{"compound": "Li2CuMn3O8", "space_group": "C2/m", "method": "r2SCAN+U", "calculated density [g/cm³]": 4.44}
{"compound": "MnGaSi", "space_group": "P4/nmm", "method": "r2SCAN", "enthalpy of formation [eV/atom]": -0.13}